First-principles data

Formula, Space group, System, Functional, Surface energy [J/m²]
HfZrCN (11-20) surface, R3m, 6.5 Å film, SevenNet-l3i5 (machine-learned potential), 2.60
Ir3Rh (100) surface, I4/mmm, 5.7 Å film, SevenNet-l3i5 (machine-learned potential), 2.31